Q: What does vdW-DF2 give for SiBr4 adsorbed on bare CoSi2(111), ending in a Si-Co-Si trilayer (coverage 0.91 per nm², reacted: split into SiBr2 (on Co and Si) and 2 × Br (on Co and Si), 2 Br-Si bonds opened) (remark: not checked against measurements; other products may be lower)?
A: The reactive adsorption energy from the gas (negative if exothermic) is -0.78 eV.

Q: What does r2SCAN-D4//ωB97X-D3(BJ) give for the product complex of the gas-phase reaction Hf(N(CH3)2)4 + SiH3NHSiH3 → Hf(N(SiH3)2)(N(CH3)2)3 + HN(CH3)2 (singlet; second reactant: a molecular model of an imide bridge; surface modeled: silicon nitride) (remark: not checked against measurements)?
A: The enthalpy at 298 K relative to the separated reactants is -97.9 kJ/mol.

Task: estimate the transition-state theory on optB88-vdW//r2SCAN+rVV10 result for the reaction C5H14NSi* + H2 → SiMe3(NMe2) + H* at a full inhibitor layer of (dimethylamino)trimethylsilane (bound by SiMe3(NMe2) → SiC5H14N* + ½ H2; 1.9 per nm²) on bare Ru(0001) slab (1.57 nm² slab cell, gas phase at 10 Pa) (remark: r2SCAN+rVV10 missed its lab check on layers' densities and losses; a barrierless path may exist; includes a rearrangement of the surface; the adsorbed molecule has a nearly broken bond).
Answer: Arrhenius activation energy of the reaction from the adsorbed state (250 °C) 0.17 eV and log10 of the rate constant of the reaction from the adsorbed state in s⁻¹ (250 °C) 11.4

Task: estimate the DD-RSH-CAM result for the Ni_i defect in beta-molybdenum disilicide (space group P6_222, #180) (remark: a lower state may be missing; this method missed its lab check).
Answer: only stable charge 0.00 e

Task: estimate the ωB97M-V//ωB97X-D3(BJ) result for gaseous Rh(hfac)(C2H4)2⁺ (cation of: bis(ethylene)(hexafluoroacetylacetonato)rhodium).
Answer: ground-state spin multiplicity 2

Q: What does optB88-vdW//r2SCAN+rVV10 give for the reaction OH* + BuSH → SBu* + H2O (BuSH = butanethiol) on amorphous HfO2 with 6.7 OH per nm² (1.19 nm² cell) (remark: not checked against measurements; one patch of a glass that a learned potential made)?
A: The reaction energy (from the separated reactants to the adsorbed products) is -0.63 eV, the reaction energy (from the separated reactants to the separated products) is 0.79 eV and the desorption energy of the gaseous product is 1.42 eV.

Q: What does DFT (PBEsol) give for Gd/Ta co-doped tetragonal HfO2 (P42/nmc) with 6.25% Gd and 6.25% Ta on the cation sites (cell and ions relaxed to zero stress, single Hf28Gd2Ta2O64 SQS cell) (remark: not checked against measurements; the tetragonal cell is distorted, and is tetragonal only on average)?
A: The shortest edge of the pseudocubic cell is 5.074 Å, the middle edge of the pseudocubic cell is 5.074 Å and the longest edge of the pseudocubic cell is 5.186 Å.

Task: estimate the r2SCAN + T-matrix and Boltzmann transport result for the B_C defect in 4H-silicon carbide (4H, C(k) site, q = -1, free-carrier scattering neglected, directionally averaged) (remark: this method missed its lab check on dopants that give free carriers; the defect's scattering is probably a little low; the change in the bonds probably reaches beyond the atoms calculated).
Answer: lattice thermal conductivity at 300 K (1e17 defects/cm³) 429 W/(m K), lattice thermal conductivity at 300 K (1e18 defects/cm³) 428 W/(m K), lattice thermal conductivity at 300 K (1e19 defects/cm³) 425 W/(m K), lattice thermal conductivity at 300 K (1e20 defects/cm³) 398 W/(m K) and lattice thermal conductivity at 300 K (1e21 defects/cm³) 291 W/(m K)

Task: estimate the RPBE-D3//r2SCAN+rVV10 result for OH adsorbate on F-modified α-cristobalite SiO2(101) (F: 4.9 nm⁻²) (associative (non-dissociative) adsorption at 0.61 nm⁻²) (remark: not checked against measurements).
Answer: adsorption energy (negative if bound) -0.18 eV

Q: What does ωB97M-V/SMD//B3LYP-D4 with no outer waters give for the aqueous conversion of [CaCl(OH)(H2O)5] (distorted pentagonal bipyramidal, singlet) to [CaCl(OH)(H2O)3] (trigonal bipyramidal, singlet) (H₂O(l) used to balance the equation) (remark: not checked against measurements)?
A: The standard Gibbs energy change at 25 °C is 9.7 kJ/mol.

Task: estimate the HSE06 on r2SCAN+rVV10 geometries result for a free-standing (001) film of 3 cation layers cut from polar orthorhombic (Pca21) ZrO2 (polar axis c, with 2 H2O taken up on each face and 1 × (H⁺ taken off on the positive face and H⁺ added on the negative face) per 27 Å² cell) (remark: not checked against measurements).
Answer: surface energy (mean of both faces, relative to the crystal and free H2O at 0 K) -0.11 J/m², energy relative to the bulk monoclinic (P21/c) phase and free H2O at 0 K 3.9 meV per cation and energy of the crystal that it was cut from relative to the bulk monoclinic (P21/c) phase 62.7 meV per cation

Task: estimate the DFT (r2SCAN) result for Hf on Ga's site with added H near the interface of amorphous HfO2 on amorphous InGa3Zn2O8 (2.8 Å into the amorphous InGa3Zn2O8 from interface 1) (remark: one site in one model; includes a wider rearrangement of the stack; not checked against measurements).
Answer: binding energy (positive if bound) relative to interstitial H 4.9 Å into the amorphous InGa3Zn2O8 (Fermi level at the VBM of amorphous InGa3Zn2O8) 0.18 eV, binding energy (positive if bound) relative to interstitial H 4.9 Å into the amorphous InGa3Zn2O8 (Fermi level at mid-gap of amorphous InGa3Zn2O8) 0.18 eV and binding energy (positive if bound) relative to interstitial H 4.9 Å into the amorphous InGa3Zn2O8 (Fermi level at the CBM of amorphous InGa3Zn2O8) 0.18 eV

Task: estimate the LC-ωPBE-D3(BJ)/SMD//B3LYP-D4 result for OH⁻ attack on a GeH2(OH)-SnH3 cluster representing GeSn with Ge–Sn bond rupture in aqueous medium (3 additional explicit water molecules, 1 M etchant, direct pathway without adduct formation) (remark: this method missed its lab check).
Answer: Gibbs energy barrier at 25 °C (largest rise from the reactants or any minimum reached first) 86.0 kJ/mol and log10 of the Eyring rate per bond in s⁻¹ (25 °C, 1 mol/L of etchant) -2.3

Q: What does r2SCAN+rVV10 give for a free-standing (110) film of 5 cation layers cut from α-PbO2-type (Pbcn) TiO2 (indexed on a 4.5 × 5.5 × 4.9 Å cell, bare) (remark: not checked against measurements)?
A: The surface stress along the cell's 4.88 Å edge (positive if tensile) is -4.86 N/m, the surface stress perpendicular to the cell's 4.88 Å edge (positive if tensile) is -2.29 N/m and the magnitude of the shear surface stress along the cell's 4.88 Å edge is 0.00 N/m.

Task: estimate the HSE06 + Boltzmann transport with a constant mean free path result for cubic Laves phase Al2Lu (crystal structure from r2SCAN) (remark: the same calculation in r2SCAN missed its lab check).
Answer: apparent carrier density from the size of the mean Hall coefficient at 295 K 2.07 ×10²² cm⁻³ and Hall mobility at 295 K per nm of mean free path 2.09 cm²/(V s)

Q: What does DFT (r2SCAN) give for an In atom (bonded to 5 O; 2.51 Å from the defect) at interstitial H (charge +1; as a hydroxyl; nearest metals In at 2.5 Å, In at 2.6 Å, In at 2.9 Å, In at 3.2 Å and Zn at 3.2 Å) in amorphous In-Zn oxide (In:Zn = 1:1) (remark: such values missed their lab check, which had only other elements; a learned potential made the glass; includes a lasting rearrangement of the glass)?
A: The quadrupole coupling C_Q of ¹¹⁵In is 234 MHz and the field-gradient asymmetry η is 0.48.

Q: What does scalar-relativistic r2SCAN give for a neutral O atom interacting with a neutral Ba atom in vacuum (lowest-energy electronic solution found, classical scattering integral over the repulsive part of the pair potential, O impact on Ba at rest, energy as E_lab) (remark: not checked against measurements)?
A: The nuclear stopping cross section (at 112 eV) is 64.5 eV Å², the nuclear stopping cross section (at 335 eV) is 121 eV Å², the nuclear stopping cross section (at 1117 eV) is 195 eV Å² and the nuclear stopping cross section (at 3350 eV) is 269 eV Å².

Q: What does HSE06 on r2SCAN geometries give for the (110) antiphase boundary in cubic indium antimonide (space group F-43m, #216) (periodic faults 31 Å apart, after lateral sliding from ideal registry, at +3% strain along the plane normal, accounting for work done against the constant tensile load) (remark: not checked against measurements; the cell has little or no gap; a shift away from the gap comes only from the repetition)?
A: The calculated band gap narrowing is 0.053 eV, the valence band edge relative to the perfect crystal's is 0.112 eV and the conduction band edge relative to the perfect crystal's is 0.059 eV.

Q: What does LAK on r2SCAN geometries give for an In atom (bonded to 5 O and 1 H; to 6 O without the defect; 2.12 Å from the defect) at an O vacancy holding one H (charge +1; as H on metal; the missing O was bonded to 3 In; nearest metals In at 2.1 Å, In at 2.2 Å, In at 2.3 Å, In at 3.5 Å and In at 3.8 Å) in amorphous oxide with a metal composition of In:Ga:Zn = 10:1:1 (remark: such values missed their lab check, which had only other elements; a learned potential made the glass)?
A: The quadrupole coupling C_Q of ¹¹⁵In is -84 MHz.

Task: estimate the hybrid DFT (HSE06) result for the N_O–Si_Ga complex in monoclinic IGZO (space group P2/m, #10) (cation-ordered cell, minimum-energy defect configuration for every charge state) (remark: the supercell may bias an open shell's anisotropy; not checked against measurements).
Answer: transition level above the valence band top at a hydrostatic volume change of -1.5% (+2/+1) 0.633 eV, transition level above the valence band top at a hydrostatic volume change of +1.5% (+2/+1) 0.797 eV, transition level above the valence band top at -2% biaxial strain in the (001) plane (+2/+1) 0.675 eV, transition level above the valence band top at +2% biaxial strain in the (001) plane (+2/+1) 0.744 eV, transition level above the valence band top at -1% strain under uniaxial stress along [100] (+2/+1) 0.693 eV and transition level above the valence band top at +1% strain under uniaxial stress along [100] (+2/+1) 0.746 eV

Task: estimate the B2GP-PLYP-D3(BJ)//ωB97X-D3(BJ) result for the gas-phase dissociation GeMe3(OiPr) → GeMe3 + OiPr (remark: not checked against measurements).
Answer: bond dissociation energy at 0 K 4.15 eV

Task: estimate the CCSD(T)//ωB97X-D3(BJ) result for gaseous SiMeF2 (name: difluoro(methyl)silicon) (remark: not checked against measurements).
Answer: vertical ionization energy 8.97 eV, adiabatic ionization energy 7.65 eV, vertical electron affinity 0.98 eV and anion vertical detachment energy 2.23 eV

Q: What does ωB97M-V//ωB97X-D3(BJ) give for the gas-phase dissociation TiS⁻ → Ti⁻ + S (remark: not checked against measurements; spin-contaminated)?
A: The dissociation energy at 0 K is 5.78 eV.

Q: What does r2SCAN+rVV10 give for polar orthorhombic ZrO2 containing Si on 6.25% of cation sites and uncompensated V_O on 1.56% of O sites (stress-free, one Zr30Si2O63 SQS, homogeneous ferroelectric reversal along the tetragonal-mediated path)?
A: The volume per cation site (at the transition state) is 33.83 Å³ and the calculated band gap (at the transition state) is 1.27 eV.

Task: estimate the optB88-vdW//rev-vdW-DF2 result for the elementary step PtF5* → PtF4* + F* on the Si-terminated (011) surface of PtSi (axes b < a < c) (remark: the same calculation in rev-vdW-DF2 missed its lab check; the path may rise further; only an estimate, as no saddle converged; further bonds break past the saddle; the top lies below the separated reactants or products).
Answer: activation barrier from the adsorbed reactant -0.03 eV

Task: estimate the ωB97M-V/SMD//B3LYP-D4 result for the aqueous cleavage of the Si-O bond of Si(CH3)3-OSiH3 (a cluster model of a low-k organosilicate) by HF with H3PO4 (3 further explicit waters, etchant at 1 mol/L, its parts already together, direct path with no adduct) (remark: this method missed its lab check).
Answer: Gibbs energy barrier at 25 °C (largest rise from the reactants or any minimum reached first) 99.6 kJ/mol and log10 of the Eyring rate per bond in s⁻¹ (25 °C, 1 mol/L of preassociated etchant) -4.7

Task: estimate the B3LYP-D4/C-PCM result for the second transition state in the aqueous cleavage of the Si-O bond of Si(OH)2-O in the ring Si(OH)2O(Si(OH)2O)3 (a cluster model of SiO2) by water (helped by H3PO4) (3 further explicit waters, etchant at 1 mol/L, associative path; at this point: Si-O breaks and 3 H transfers).
Answer: Si-O distance (bond to the leaving group) 1.935 Å and magnitude of the imaginary frequency 527 cm-1

Task: estimate the ωB97M-V/SMD//B3LYP-D4 result for the aqueous cleavage of the Hf-N bond of Hf(OH)3-NH2 (a cluster model of the oxidised surface of a nitride of Hf) by acid hydrolysis with H3O⁺ (3 further explicit waters, etchant at 1 mol/L, hydrolysis) (remark: this method missed its lab check; the change with temperature is unreliable; the metal has fewer neighbors than in many solids, so may react far more easily than its film; the metal may hold too few waters; ωB97M-V's barriers on metals are below measured ones).
Answer: Gibbs energy barrier at 80 °C (largest rise from the reactants or any minimum reached first) 52.4 kJ/mol, log10 of the Eyring rate per bond in s⁻¹ (80 °C, 1 mol/L of etchant) 5.1, Gibbs energy barrier at 160 °C (largest rise from the reactants or any minimum reached first) 52.6 kJ/mol and log10 of the Eyring rate per bond in s⁻¹ (160 °C, 1 mol/L of etchant) 6.6

Task: estimate the r2SCAN-D4//PBE0-D3(BJ) result for the gas-phase reaction Ti(NMe2)3(OiPr) → Ti(NMe2)2(OiPr) + NMe2 (remark: not checked against measurements).
Answer: bond dissociation enthalpy at 298 K 318.4 kJ/mol

Task: estimate the r2SCAN + Boltzmann transport with a constant mean free path result for tetragonal ZrNiP2 (space group P4/nmm, #129) (crystal structure from r2SCAN) (remark: this method missed its lab check; the bands' parts of the mean Hall coefficient nearly cancel, so unequal scattering could change even its sign; so anisotropic that a polycrystal's value can lie far from the mean).
Answer: apparent carrier density from the size of the mean Hall coefficient at 295 K 2.60 ×10²² cm⁻³ and Hall mobility at 295 K per nm of mean free path 1.19 cm²/(V s)

Task: estimate the DFT (PBEsol) result for the band of the rock of CH3 bonded to C (mixed with the rock of CH2 bonded to two C; rock of CH2 bonded to C and Si; the 3rd highest in wavenumber of 3 such; one mode per cell) at the reacting site after the step Si-H* + Si(nPr)Cl3 → Si-Si(nPr)Cl2* + HCl on hydrogen-terminated silicon (100)-(2×1) with one hydrogen atom at each end of every dimer (1.2 nm² surface cell) (remark: the product may have lower forms).
Answer: harmonic wavenumber 765 cm-1

Q: What does ωB97M-V/SMD//B3LYP-D4 give for the aqueous oxidation of the Si-Si bond of SiH2-SiH2 in the ring SiH2(SiH2)4 (a cluster model of amorphous silicon) by HO2⁻ (multistep oxidation in 1 M etchant with 3 extra explicit solvent waters) (remark: this method missed its lab check; the change with temperature is unreliable)?
A: The Gibbs energy barrier at 80 °C (largest rise from the reactants or any minimum reached first) is 61.2 kJ/mol and the log10 of the Eyring rate per bond in s⁻¹ (80 °C, 1 mol/L of etchant) is 3.8.